Computed values

crystal, case, method, ΔrH(298 K) [eV]
reaction Mo(PhEt)2(g) + 2 chd(g) → Mo(s) + 2 cyclo[C(CHCH2)CHCHCHCHCH](g) + 2 cyclo[CH2CH2CH2CH2CHCH](g), "PhEt: ethylbenzene, chd: 1,3-cyclohexadiene", CCSD(T) with measured sublimation enthalpies, -1.29